DFT results

compound; space group; method; remark; result; experimental value
GaAlSb2; Pca21; PET-OMat-S (machine-learned potential); -; "shear modulus (Hill average) 26.69 GPa; Young's modulus (Hill average) 66.84 GPa; Poisson's ratio (Hill average) 0.252; Vickers hardness (empirical estimate) 4.030 GPa; longitudinal speed of sound in a polycrystal 3.958 km/s; transverse speed of sound in a polycrystal 2.279 km/s"; Al0.5Ga0.5Sb (alloy, F-43m): Knoop hardness 335 kgf/mm² (polycrystal)
Pd5Pt7Al4; Amm2; EAM (force field); doubtful; "shear modulus (Hill average) 58.13 GPa; Young's modulus (Hill average) 160.5 GPa; highest zone-centre vibration of the computed cell 302.3 cm⁻¹; energy of mixing from Pt3Al and Pd3Al in the P4/mbm structure 20.31 meV/atom; Poisson's ratio (Hill average) 0.380; longitudinal speed of sound in a polycrystal 4.645 km/s"; -
ZnHg2Te3; Cmc2_1; MACE-MPA-0+D3(BJ) (machine-learned potential); -; "shear modulus (Hill average) 14.21 GPa; Young's modulus (Hill average) 38.43 GPa; highest zone-centre vibration of the computed cell 172.3 cm⁻¹; energy of mixing from ZnTe and HgTe in the P63mc structure 0.575 meV/atom; Poisson's ratio (Hill average) 0.353; longitudinal speed of sound in a polycrystal 2.950 km/s"; -
MgInBi; Pnma; PET-OMat-S (machine-learned potential); -; "shear modulus (Hill average) 7.21 GPa; Young's modulus (Hill average) 20.13 GPa; Poisson's ratio (Hill average) 0.396; longitudinal speed of sound in a polycrystal 2.532 km/s; transverse speed of sound in a polycrystal 1.051 km/s; elastic Debye temperature 114.6 K"; -
Fe2CoNi4; I4/mmm; MACE-MPA-0 (machine-learned potential); -; "shear modulus (Hill average) 70.87 GPa; Young's modulus (Hill average) 187.8 GPa; elastic constant C11 307.3 GPa; elastic constant C12 69.29 GPa; elastic constant C13 157.6 GPa; elastic constant C33 230.0 GPa"; -
Sr4Ca6PdIr3; P1; PET-MAD-S 1.6 (machine-learned potential); -; "shear modulus (Hill average) 15.59 GPa; Young's modulus (Hill average) 40.15 GPa; highest zone-centre vibration of the computed cell 225.9 cm⁻¹; energy of mixing from Sr2Ca3Ir2 and Sr2Ca3Pd2 in the C2/m structure -8.265 meV/atom; Poisson's ratio (Hill average) 0.288; longitudinal speed of sound in a polycrystal 3.222 km/s"; -
NiAl5; P-3m1; MEAM (force field); -; "shear modulus (Hill average) 30.44 GPa; Young's modulus (Hill average) 82.18 GPa; elastic constant C11 124.5 GPa; elastic constant C12 74.51 GPa; elastic constant C13 70.35 GPa; elastic constant C33 141.9 GPa"; -
YCo3Ir2; P6/mmm; MACE-MPA-0 (machine-learned potential); -; "shear modulus (Hill average) 71.12 GPa; Young's modulus (Hill average) 186.0 GPa; elastic constant C11 243.9 GPa; elastic constant C12 106.4 GPa; elastic constant C13 113.2 GPa; elastic constant C33 305.1 GPa"; -
Mg2CdHgTe4; I-4; r2SCAN; -; "shear modulus (Hill average) 13.72 GPa; Young's modulus (Hill average) 36.84 GPa; elastic constant C11 49.59 GPa; elastic constant C12 33.33 GPa; elastic constant C13 33.50 GPa; elastic constant C33 50.52 GPa"; -
HfZrSe4; P2/m; PET-MAD-S 1.6+D3(BJ) (machine-learned potential); -; "shear modulus (Hill average) 19.64 GPa; Young's modulus (Hill average) 49.50 GPa; energy of mixing from ZrSe2 and HfSe2 in the R-3m structure -0.006 meV/atom; Poisson's ratio (Hill average) 0.261"; -
InAlBP3; Pmn2_1; PET-OMat-S (machine-learned potential); -; "shear modulus (Hill average) 50.81 GPa; Young's modulus (Hill average) 127.4 GPa; Poisson's ratio (Hill average) 0.254; Vickers hardness (empirical estimate) 7.673 GPa; longitudinal speed of sound in a polycrystal 6.539 km/s; transverse speed of sound in a polycrystal 3.758 km/s"; -
CuNiAl4Ru4; P4/m; PET-OMat-S (machine-learned potential); -; "shear modulus (Hill average) 89.90 GPa; Young's modulus (Hill average) 232.0 GPa; elastic constant C11 292.6 GPa; elastic constant C12 114.6 GPa; elastic constant C13 148.2 GPa; elastic constant C33 253.4 GPa"; -
TiNi4; I4/m; MEAM (force field); -; "shear modulus (Hill average) 84.96 GPa; Young's modulus (Hill average) 216.3 GPa; elastic constant C11 290.8 GPa; elastic constant C12 78.26 GPa; elastic constant C13 113.7 GPa; elastic constant C33 236.1 GPa"; -
Y4SeS2; R-3m; PET-OMAD-S (machine-learned potential); -; "shear modulus (Hill average) 38.45 GPa; Young's modulus (Hill average) 98.22 GPa; elastic constant C11 124.7 GPa; elastic constant C12 29.71 GPa; elastic constant C13 58.99 GPa; elastic constant C33 120.4 GPa"; -
Cr5Ge3C; P63/mcm; MACE-MPA-0 (machine-learned potential); -; "shear modulus (Hill average) 85.43 GPa; Young's modulus (Hill average) 215.3 GPa; elastic constant C11 262.2 GPa; elastic constant C12 111.8 GPa; elastic constant C13 87.92 GPa; elastic constant C33 250.4 GPa"; -
Ba2N2At; C2/c; PET-MAD-S 1.6 (machine-learned potential); -; "shear modulus (Hill average) 17.34 GPa; Young's modulus (Hill average) 44.01 GPa; Poisson's ratio (Hill average) 0.269; longitudinal speed of sound in a polycrystal 3.031 km/s; transverse speed of sound in a polycrystal 1.703 km/s; elastic Debye temperature 184.8 K"; -